r2SCAN+U predicts that RaCoF6 (P-1) has an energy above the ground-state hull of 0.0 meV/atom, a ρ_calc of 5.88 g/cm^3 and a ΔHf (incl. SOC) of -2.774 eV atom⁻¹.
r2SCAN meta-GGA gives YNi3Be2 (P6/mmm) an unscreened Drude plasma energy of 4.90 eV, a minimum unscreened plasma energy over polarizations of 3.63 eV, a ħω of the lowest plasmon of 11.54 eV, a Q_LSP (−ε′/ε″) at 633 nm of 1.0, a percentage of solar radiation absorbed by an opaque slab of 33 % and a daylight transmittance of a 10 nm film of 36 %.